Calculated properties

A magnesium-site vacancy complexed with a fluorine-for-oxygen substitution (VMg–FO) in magnesia (MgO) in Fm-3m (charge +2, spin 3/2, about C2v symmetry, nucleus: O with 5 Mg at 2.14 to 2.25 Å, with the most spin, mean of 2 alike) was studied in HSE06 (remark: HSE06, which gave the structure, may spread the hole too far), where its principal component of A(¹⁷O) with the smallest absolute value equals 22.7 MHz, its ¹⁷O HFC principal value Aii (second largest in magnitude) equals 23.6 MHz, its largest-magnitude principal value of the ¹⁷O hyperfine tensor equals -90.5 MHz and its core correction A1c to the ¹⁷O Fermi-contact hyperfine coupling equals 32.1 MHz. The band of the antisymmetric deformation of CH3 bonded to N (mixed with the umbrella of CH3 bonded to N; 15 modes per cell) at the reacting site after the step Hf(NMe2)4 → Hf(NMe2)3* + NMe2* on clean Al(111) surface (1.1 nm² surface cell) was studied in r2SCAN+rVV10 (remark: such values missed their lab check in r2SCAN+rVV10; the product may have lower forms), where its minimum harmonic wavenumber among the band's modes equals 1433 cm⁻¹ and its harmonic frequency ω of the band's highest-frequency mode equals 1505 cm⁻¹. SiH2I2(ad) → SiHI2(ad) + H(ad) on Co/Si-terminated CoSi(100) precovered with CH2CHCH2 at 3.4 × 10¹⁴ cm⁻² (supercell area of 1.17 nm²) was studied in harmonic transition-state theory on r2SCAN+rVV10//rev-vdW-DF2 (remark: the same calculation in rev-vdW-DF2 missed its lab check on clean surfaces' barriers; the layer rearranges into a higher form than its reference, and a lower one may exist; it may split as it lands; the slab's lower magnetic state isn't used), where its log10 of the forward rate constant in s⁻¹ at 200 °C equals 12.5, its log10 of the forward rate constant in s⁻¹ at 300 °C equals 12.7 and its log10 of the forward rate constant in s⁻¹ at 400 °C equals 12.8. Within HSE06 on r2SCAN geometries, an O atom (bonded to 4 In; 3.68 Å from the defect) at interstitial H (charge -1; as a hydroxyl; nearest metals Zn at 2.4 Å, Zn at 2.4 Å, Zn at 2.5 Å, In at 2.5 Å and In at 3.1 Å) in amorphous indium zinc oxide with an atomic In:Zn ratio of 5:1 (remark: such values missed their lab check; a learned potential made the glass; metals trap two of the electrons, and in HSE06 such forms are almost never as stable as charge +1; includes a lasting rearrangement of the glass; the sign means little, as η is near 1) is found to have a ¹⁷O quadrupole coupling constant (C_Q) of -2.08 MHz. Decohesion between adjacent (10-10) planes in zinc(II) sulfide (ZnS) in P6_3mc (wurtzite, cleaved across the 2.20 Å interlayer spacing, mixed Zn/S termination on both faces) was studied in r2SCAN, where its traction at a rigid opening displacement of 0.15 Å equals 8.07 GPa, its traction at a rigid opening displacement of 0.3 Å equals 12.0 GPa, its traction at a rigid opening displacement of 0.45 Å equals 12.9 GPa, its traction at a rigid opening displacement of 0.6 Å equals 12.5 GPa, its traction at a rigid opening displacement of 0.8 Å equals 11.2 GPa and its traction at a rigid opening displacement of 1.05 Å equals 8.69 GPa. The reaction Fe* + F* + Hacac(g) → Fe(acac)* + HF(g) at a top Fe atom (originally bonded to 5 F) on FeF3(01-12) at its fivefold site (1.33 nm² cell) was studied in HSE06-D3(BJ)//r2SCAN+rVV10 (remark: not checked against measurements), where its ΔE_uptake of the ligand equals -0.74 eV. Migration of the titanium interstitial in c-boron monoarsenide (path: the lowest for long-range travel, charge 0) was studied in r2SCAN (remark: a doubtful electronic state; not checked against measurements), where its ΔP_min, lowest principal value of the transition-state elastic dipole tensor less the orientational average of the ground-state one (P > 0 for expansion) equals -7.3 eV, its intermediate principal value of the saddle-point elastic dipole tensor relative to the orientation-averaged ground state (positive = expansive) equals 1.5 eV and its maximum eigenvalue of the elastic dipole difference P_saddle − ⟨Pgs⟩, with ⟨ ⟩ the average over orientations (positive = expansive) equals 25.1 eV. GaSb in F-43m (in shear on (110) along [1-10], other stresses relaxed) was studied in r2SCAN, where its Ga-Sb bond length (most elongated bond of this type) under a shear strain of 17.5% equals 2.673 Å, its Ga-Sb bond length (most elongated bond of this type) under a shear strain of 21% equals 2.680 Å, its Ga-Sb bond length (most elongated bond of this type) under a shear strain of 24.5% equals 2.684 Å, its Ga-Sb bond length (most elongated bond of this type) under a shear strain of 28% equals 2.690 Å, its Ga-Sb bond length (most elongated bond of this type) under a shear strain of 31.5% equals 2.696 Å and its Ga-Sb bond length (most elongated bond of this type) under a shear strain of 35% equals 2.702 Å.